First-principles data

## Ta3B4 (Immm), -0.75% uniaxial strain along [001]
DFT (r2SCAN) results
maximum first-shell bond length around boron: 1.843 Å
average lateral strain: 0.173 %

## calcium tetraborate (Cmcm, #63), biaxially strained by +2.4% in the (001) plane
DFT (r2SCAN) results
maximum first-shell bond length around boron: 1.724 Å
out-of-plane strain ε⊥ for the (001) orientation: -1.366 %

## MnV5B8 (C2, #5), biaxially strained by -1.5% in the (100) plane
DFT-PBEsol results
maximum first-shell bond length around boron: 1.745 Å
out-of-plane strain ε⊥ for the (100) orientation: 0.450 %

## Fe2CoNiB4 (Amm2), -1% biaxial strain in the (010) plane
DFT-PBEsol results
maximum first-shell bond length around boron: 2.142 Å
out-of-plane strain ε⊥ for the (010) orientation: 1.149 %

## FeB-type titanium monoboride, +1.5% uniaxial strain parallel to [100]
DFT (r2SCAN) results
maximum first-shell bond length around boron: 1.810 Å
average lateral strain: -0.268 %

## Mn3FeB3C (Pm), +2.4% biaxial strain in the (001) plane
DFT-PBEsol results
maximum first-shell bond length around boron: 1.793 Å
out-of-plane strain ε⊥ for the (001) orientation: -2.490 %

## Ga2AlB2As5 (Cm, #8), biaxially strained by -0.5% in the (010) plane
DFT (r2SCAN) results
maximum first-shell bond length around boron: 2.216 Å
out-of-plane strain ε⊥ for the (010) orientation: 0.225 %

## Mn3B4 (Immm), -1.6% biaxial strain in the (100) plane
DFT-PBEsol results
maximum first-shell bond length around boron: 1.737 Å
out-of-plane strain ε⊥ for the (100) orientation: 1.374 %

## V3B4 (Immm, #71), +3% uniaxial strain parallel to [001]
DFT (r2SCAN) results
maximum first-shell bond length around boron: 1.769 Å
average lateral strain: -0.488 %

## β-manganese monoboride, biaxially strained by +0.75% in the (010) plane
DFT (r2SCAN) results
maximum first-shell bond length around boron: 1.797 Å
out-of-plane strain ε⊥ for the (010) orientation: -0.405 %

## B6NP5 (Pmm2, #25)
hybrid DFT (HSE06) results
maximum first-shell bond length around boron: 1.960 Å

## manganese tetraboride (Pnnm, #58), +1.5% uniaxial strain parallel to [100]
DFT (r2SCAN) results
maximum first-shell bond length around boron: 2.152 Å
average lateral strain: -0.190 %